Q: What does DFT-PBEsol give for LaTeF (P63mc)?
A: The hole effective mass mh* harmonically averaged over directions is 0.881 m_e, the modulus of rigidity (Hill average) is 10.74 GPa, the modulus of elasticity (Hill average) is 30.23 GPa, the second-order elastic constant C11 is 82.15 GPa, the second-order elastic constant C12 is 46.12 GPa and the second-order elastic constant C13 is 28.90 GPa.

Task: estimate the DFT-PBEsol result for CuPt-ordered In0.5Ga0.5Sb (R3m).
Answer: atomic volume 31.6 Å3/atom

Task: estimate the optB88-vdW result for TaNbTiCN2 (P1) (2 + 2 superlattice).
Answer: density of states N(E) averaged over approximately EF ± 0.4 eV 0.443 states/eV per atom

Q: What does DFT (LDA) give for a freestanding sheet of iron dibromide (two layers, parallel, Br over a deeper Br)?
A: The density of states N(E) averaged over approximately EF ± 0.2 eV is 0.876 states/eV per atom, the spin polarisation near the Fermi level is -99.99 %, the largest on-site spin moment is 3.479 μB and the interlayer binding energy of the bilayer is 0.170 J/m^2.

Task: estimate the DFT (LDA) result for a freestanding sheet of ZrSeTe (two layers, turned 180°, Se over Se).
Answer: density of states N(E) averaged over approximately EF ± 0.2 eV 0.273 states/eV per atom

Task: estimate the DFT-PBEsol result for Ga2O3 (Cmc21).
Answer: electron effective mass 0.33 m_e
Experimentally, Ga2O3 (β, C2/m) has an electron mass of 0.28 m_e (isotropic average, n-type, optical Hall effect).

Task: estimate the HSEsol result for a freestanding sheet of SnZnTe2 (two layers, turned 180°, Te over a hollow) (remark: doubtful).
Answer: IP 6.18 eV

Task: estimate the PET-OMat-S (machine-learned potential) result for WMoCSi (P3m1).
Answer: second-order elastic constant C44 200.2 GPa, VRH Poisson's ratio 0.271, longitudinal sound speed in the polycrystalline material 6.500 km s⁻¹, aggregate shear-wave velocity VS 3.641 km s⁻¹ and elastic-constant Debye temperature TD 518.2 K

Q: What does r2SCAN+rVV10 give for TiAlW4 (Cmmm) (1 + 1 superlattice) (remark: doubtful: it includes the strain energy of another functional's geometry)?
A: The E_f is 0.00 eV atom⁻¹.

Q: What does PBE+D3(BJ) give for ordered AlAs0.5P0.5 (R3m) (1 + 1 superlattice)?
A: The elastic-constant Debye temperature TD is 447.4 K.

Q: What does DFT-PBEsol give for A15 Mo3Pt (remark: doubtful: it includes the strain energy of another functional's geometry)?
A: The E_f is -0.11 eV atom⁻¹.

Task: estimate the DFT-PBEsol result for Sc2AlGaN4 (P3m1) (1 + 1 superlattice).
Answer: crystal density 4.021 g/cc, ⟨dNN⟩ 1.962 Å, unit-cell edge length a 3.342 Å, lattice constant c 10.36 Å, average distance from Al to its 4 nearest neighbors 1.961 Å and average distance from Ga to its 4 nearest neighbors 1.990 Å

Q: What does MS2 give for SnGeSSe (Pm) (remark: doubtful: it includes the strain energy of another functional's geometry)?
A: The E_f is -0.33 eV atom⁻¹.

Task: estimate the DFT-PBEsol result for Hf2GeSiS2 (P-4m2).
Answer: atomic volume 16.5 Å3/atom

Task: estimate the SCAN result for Nb2CN (R-3m).
Answer: computed VBM–CBM gap 0.00 eV

Q: What does r2SCAN+rVV10 give for a freestanding sheet of molybdenum(IV) telluride (two layers, turned 180°, Te over Te)?
A: The IP is 5.08 eV.